Calculated properties

With r2SCAN+rVV10, we obtain for orthorhombic La(OH)Se·2H2O (Amm2, orthorhombic) a density of 3.72 g/cm³, an energy above competing phases of 28 meV/atom and a cohesive energy of 4.22 eV/atom.

With r2SCAN, we obtain for ζ-Ta4C3 (R-3m, rhombohedral) a density of 14.68 g/cm³, a cohesive energy of 8.53 eV/atom and a states at Fermi level of 0.20 per eV per atom.